{"compound": "CoAuSn8", "space_group": "C222", "method": "DFT (r2SCAN)", "E_f [eV per atom]": 0.0}
{"compound": "Ba2PdNiF9", "space_group": "P21", "method": "PBE+U", "E_f [eV per atom]": -3.0}
{"compound": "ZrTi3TaN5", "space_group": "I4mm, no. 107", "method": "DFT (PBE)", "E_f [eV per atom]": -1.5}
{"compound": "Cs2SnBrI5", "space_group": "I4mm, no. 107", "method": "DFT (PBEsol)", "E_f [eV per atom]": -1.2}
{"compound": "Nb2SSe3", "space_group": "P3m1", "method": "DFT (r2SCAN)", "remark": "doubtful: it includes the strain energy of another functional's geometry", "E_f [eV per atom]": -1.0}
{"compound": "CaTbMn2O6", "space_group": "Pmn2_1, no. 31", "method": "PBE+U", "E_f [eV per atom]": -2.8}
{"compound": "Co2ZrSi2", "space_group": "I4/mmm, no. 139", "method": "DFT (PBE)", "remark": "doubtful: it includes the strain energy of another functional's geometry", "E_f [eV per atom]": -0.8}
{"compound": "MgZn2O3", "space_group": "Cmc2_1, no. 36", "system": "33% unlike-species pairs, Cmc21 ordering", "method": "PBE+D3(BJ)", "remark": "doubtful: it includes the strain energy of another functional's geometry", "E_f [eV per atom]": -1.8}
{"compound": "YFeTe3", "space_group": "Pm-3m, no. 221", "method": "DFT (PBE)", "E_f [eV per atom]": -0.1}
{"compound": "NbWCAs", "space_group": "Pmma, no. 51", "method": "SCAN", "remark": "doubtful: it includes the strain energy of another functional's geometry", "E_f [eV per atom]": 0.0}
{"compound": "Ba4GeBr4", "space_group": "P-43m", "method": "PET-OMat-S (machine-learned potential)", "E_f [eV per atom]": -1.6}
{"compound": "Sc3YAlN5", "space_group": "R3m, no. 160", "method": "RPBE", "remark": "doubtful: it includes the strain energy of another functional's geometry", "E_f [eV per atom]": -1.5}
{"compound": "TiWGa6", "space_group": "C2/m, no. 12", "method": "DFT (PBE)", "E_f [eV per atom]": -0.1}
{"compound": "Fe2Co3Ni", "space_group": "Cm, no. 8", "method": "RPBE", "remark": "doubtful: it includes the strain energy of another functional's geometry", "E_f [eV per atom]": 0.0}
{"compound": "La2YAlO6", "space_group": "P3m1, no. 156", "method": "SevenNet-l3i5 (machine-learned potential)", "E_f [eV per atom]": -3.1}
{"compound": "CsGeClI2", "space_group": "Pmmm", "method": "PET-OMat-S (machine-learned potential)", "E_f [eV per atom]": -1.1}
{"compound": "zinc-blende NbN", "space_group": "F-43m", "method": "DFT (PBE)", "E_f [eV per atom]": -0.7, "lab value": "NbN (phase not stated): formation enthalpy -56.2 kcal/mol (298 K)"}
{"compound": "HfTaV2Si4", "space_group": "Pmmm, no. 47", "method": "TPSS", "remark": "doubtful: it includes the strain energy of another functional's geometry", "E_f [eV per atom]": -0.3}
{"compound": "LaB12Pb", "space_group": "P4/mmm, no. 123", "method": "revTPSS", "remark": "doubtful: it includes the strain energy of another functional's geometry", "E_f [eV per atom]": -0.2}
{"compound": "SiGe2N4", "space_group": "R3m, no. 160", "method": "DFT (PBE)", "E_f [eV per atom]": -0.2}
{"compound": "LaAlTa2O8", "space_group": "C2, no. 5", "method": "DFT (PBEsol)", "remark": "doubtful: it includes the strain energy of another functional's geometry", "E_f [eV per atom]": -3.0}
{"compound": "LiNbO3-type zinc metastannate", "space_group": "R3c, no. 161", "method": "DFT (PBE)", "E_f [eV per atom]": -1.5}
{"compound": "Sc4InN5", "space_group": "I4/mmm, no. 139", "method": "DFT (PBE)", "E_f [eV per atom]": -1.4}
{"compound": "CaMgHf2P4", "space_group": "P4/mmm, no. 123", "method": "DFT (r2SCAN)", "E_f [eV per atom]": -1.1}